Computed values

* hydroxylated (-111) face of monoclinic-phase ZrO2 bearing 4.5 bridging OH groups per square nanometer, surface Zr atom (bonded to 6 O, and to Cl of the adsorbate; 1.5 Å below the adsorbate-free surface's top heavy atom) beside reacted SOCl2 (split into OS (on O and Zr), HCl (with H from the slab, on Zr) and Cl (on Zr)), 0.75 nm⁻² coverage: PBEsol ΔSCF on r²SCAN+rVV10 geometries (remark: its lab check passed, but had no case like this; its calibration, in a metal, may not carry over; other products may be lower; less sure for a transition metal in a compound) Zr 3d5/2 binding energy (referenced to the vacuum level of the adsorbate-free surface, calibrated to one measured line) 185.93 eV